Simulation summary

orthorhombic Mo2TaBC in Pmc2_1
functional: r²SCAN
volumetric mass density: 11.29 g/cm3
average nearest-neighbor distance: 2.330 Å
a-axis length: 3.066 Å
unit-cell edge length b: 6.138 Å
c: 6.184 Å
avg. NN distance (B): 2.379 Å